First-principles data

| compound | symmetry | theory | net moment [μB per atom] |
|---|---|---|---|
| Cs3TeI | R3c | r²SCAN | 0.00 |